Computed values

compound; case; theory; remark; result
(2×1)-reconstructed Si(100) carrying one H on every dimer atom; etch step Cl2(g) → Cl (on a further Si) + Cl (on the site's own Si and its neighbour Si), with the surface's Si-Si parted (the first reaction of Cl2 near the Si-H end group's bond of (*Si)2(*SiH)SiH), A = 1.18 nm² per surface cell; r2SCAN+rVV10; "this method missed its lab check on barriers; another bond may react more easily"; "E(TS) − E(adsorbed state) 0.35 eV; transition-state energy relative to the separated reactants 0.09 eV; Ea,rev 1.71 eV; overall barrier height, max(Ej − Ei) for state j after state i 0.35 eV"
α-cristobalite SiO2(101) with 4.9 single silanols per nm²; etch step (*O)3SiF + COF2(g) → (*O)2SiF2 + *OCOF (COF2 breaking the Si-O back bond), 1.63 nm² cell; HSE06-D3(BJ)//r2SCAN+rVV10 with a ωB97M-V cluster correction; r2SCAN+rVV10 missed its lab check on barriers; "E_act (adsorbed reactants → TS) 2.05 eV; transition-state energy relative to the separated reactants 1.63 eV; activation energy of the reverse reaction 1.55 eV"